crystal & symmetry & functional & result \\
\hline
AsF7Rb3 & P4/mbm, No. 127 & r²SCAN & occupation n_2p per F atom 5.6; occupied F 2p band centre relative to the VBM -5.00 eV \\
GeSe3Sn & P-31m, No. 162 & HSE06 & calculated bandgap 0.00 eV \\
BaCoMoP2 & I-4m2, No. 119 & r²SCAN & average QTAIM charge of Ba 1.32 e; average QTAIM charge of Mo 0.75 e; average QTAIM charge of Co 0.16 e; average QTAIM charge of P -1.11 e \\
CaF6MnSr & P312, No. 149 & r²SCAN+U & in-plane electron effective mass m*ab 0.57 m0; electron effective mass along the c axis 0.55 m0 \\